Q: What does DFT-PBEsol give for Ag$_3$Au$_5$Se$_4$ (P1)?
A: The magnetic moment is 0.00 μB per atom.

Task: estimate the r2SCAN+U result for AcNiO$_2$F (I4/mcm).
Answer: density 8.70 g/cm³ and energy above competing phases 165 meV/atom

Task: estimate the DFT-HSE06 result for KAlSiO4 (I-4).
Answer: calculated least direct gap 6.44 eV

Q: What does r2SCAN+U give for WICl$_2$ (Fdd2)?
A: The density is 5.14 g/cm³.

Q: What does DFT-HSE06 give for Ra2YPaO6 (I4/m)?
A: The formation energy is -3.42 eV per atom.

Q: What does DFT-HSE06 give for CsCuCl2 (I4/mcm)?
A: The calculated least direct gap is 4.67 eV.

Task: estimate the DFT-PBE result for La$_2$MgPdO$_6$ (P2$_1$/c).
Answer: volume 12.7 Å³ per atom

Task: estimate the DFT-r2SCAN result for La$_2$SbS$_5$Br (Pnma).
Answer: density 4.77 g/cm³, energy above competing phases -5 meV/atom and cohesive energy 4.58 eV/atom